thermal ALD of nickel on Ni(111) from Ni(1-dimethylamino-2-propoxide)2 with O₂ then CH₃OH as co-reactants, doses: 10 Pa for 2 s then 100 Pa for 10 s then 100 Pa for 10 s, with 5 s purges, dmap: 1-dimethylamino-2-propoxide by a mean-field microkinetic model on optB88-vdW//rev-vdW-DF2 (worse than guessing on published processes) (remark: this model missed its lab check; the model has no sink for the precursor's carbon, so any that stays limits growth; saturation is unsure, as dense layers rebuild the surface; unlimited, CVD-like growth from an endless supply of gas, with solid C favoured) -> net GPC (Ni, 300 °C) 32 atoms/nm², net GPC (Ni, 400 °C) 38 atoms/nm²
(111) face of β-PbF₂, ligand transfer F* + SiCl2(CH3)2 → Cl* + SiFCl(CH3)2, which hands Cl to a top Pb atom (originally bonded to 7 F), cell area 1.35 nm² by r2SCAN+rVV10 (remark: this method missed its lab check on barriers; a barrierless path may exist; a lower path may exist; a more strongly bound state lies off this path) -> effective barrier including desorption, defined as the largest rise from any state to a later state 0.21 eV
InN (10-10) surface, otherwise clean, reaction NH3(g) + CH3* → NH2* + CH4(g) (exchange with a surface group; the molecule's H atom bonds to the surface group's C atom, and the rest of the molecule stays on the surface) at a surface In atom, neighbouring N atom carrying H, lateral cell area 1.61 nm² by HSE06-D3(BJ)//r2SCAN+rVV10 (remark: not checked against measurements; the barrier may be largely the molecule's release from another site) -> activation barrier, largest rise from a minimum to a saddle 1.62 eV, transition state energy with respect to the isolated reactants 0.10 eV, E_b,rev from an intermediate state 1.29 eV
interstitial Ag in amorphous Zn₂SiO₄, electron chemical potential at midgap by DFT (r2SCAN) (remark: not checked against measurements; a learned potential made the glass) -> preferred charge state 1 e
amorphous InGaZnO4 with 6.9 OH per nm², reaction O-H* + Ta(NMe2)5 → O-Ta(NMe2)4* + HNMe2 (first ligand exchange), 1.16 nm² cell by HSE06-D3(BJ)//r2SCAN+rVV10 (remark: not checked against measurements; one patch of a glass that a learned potential made) -> adsorption energy prior to reaction, negative for binding -1.73 eV
B–O scission by aqueous F⁻ in borosilicate glass modeled as the B(OH)₂–OSi(OH)₃ cluster, +1 explicit H₂O, etchant 1 mol/L, alternative associative pathway (not the lowest-barrier one found) by ωB97M-V/SMD//B3LYP-D4 (remark: this method missed its lab check; with so few waters the barrier may be far off) -> Δ‡G at 25 °C (greatest increase from the reactants or any preceding local minimum) 91.6 kJ/mol
2×1-reconstructed 3C-SiC(001) surface, otherwise fully H-terminated, reaction Cl* + H* → HCl(g) (recombinative desorption) at the two atoms of one dimer (Si-Cl and Si-H), surface supercell of 1.52 nm² by r2SCAN+rVV10 (remark: not checked against measurements) -> reaction energy to the separated products 3.99 eV
amorphous indium zinc oxide with an atomic In:Zn ratio of 2:1, O atom (bonded to 2 In and 2 Zn; 3.97 Å from the defect) at an O vacancy with one H 3.8 Å away (charge -1; as H on metal; the missing O was bonded to 3 In and 1 Zn; the metals nearest to the vacant site are Zn at 1.8 Å, In at 1.8 Å, In at 2.2 Å, Zn at 2.9 Å and In at 3.2 Å) by HSE06 on r2SCAN geometries (remark: such values missed their lab check; a learned potential made the glass; it may ionize in a larger cell; metals trap two of the electrons, and in HSE06 such forms are almost never as stable as charge +1; the sign means little, as η is near 1) -> ¹⁷O quadrupolar coupling constant C_Q 3.27 MHz
Se-doped In₂O₃ (Ia-3, 9.5×10²⁰ cm⁻³, 3.12% of In sites substituted), uncharged dopants in a regular array, each next to 6 oxygen atoms, r2SCAN lattice as before doping, point symmetry 1 at the dopant, SOC ignored by HSE06 on r2SCAN geometries (remark: not checked against measurements; another form is close in energy, and other methods may prefer it) -> theoretical lowest in-gap impurity band centre, E − E_VBM 0.07 eV, theoretical low-energy edge of the first impurity band in the forbidden gap, referenced to the valence band edge 0.04 eV, theoretical top of the lowest impurity band in the band gap, measured from the valence band maximum 0.10 eV, filling of the lowest impurity band in the gap 100 %, share on Se of the lowest impurity band in the gap 0.0 %, weight on atoms neighboring Se of the lowest impurity band in the band gap 23 %
the gas-phase dissociative ionization e⁻ + Mo(SiH3)F5 → Mo(SiH3)F4 + F⁺ + 2 e⁻ by CCSD(T)//ωB97X-D3(BJ) (remark: not checked against measurements; some of this molecule's thresholds have a large triples correction) -> thermochemical onset at 0 K 20.83 eV
zinc-blende GaP (F-43m), Cd on Ga's site next to Mg on Ga's site, charge -1, spin 1/2, about Cs symmetry, nucleus: P with 3 Ga at 2.33 to 2.35 Å and 1 Cd at 2.52 Å, 3.92 Å from the atom with the most spin by PBEsol on HSE06 geometries (remark: the isotropic part lacks core polarization; in a test radical the isotropic part was over 25% off the all-electron value) -> isotropic ³¹P hyperfine coupling constant 51.9 MHz, dipolar ³¹P hyperfine coupling T (A∥ = A_iso + 2T) 42.0 MHz
IrF₆* dissociation to IrF₅* and F* on the Al/Ir-terminated IrAl(110) surface at a preadsorbed Al coverage of 3.9 nm⁻², A = 1.02 nm² by rev-vdW-DF2 (remark: this method missed its lab check on clean surfaces' barriers; an adsorbed state may be short-lived; it may split as it lands; only an estimate, as no saddle converged; the top lies below the separated reactants or products) -> transition-state energy relative to the adsorbed reactant -0.05 eV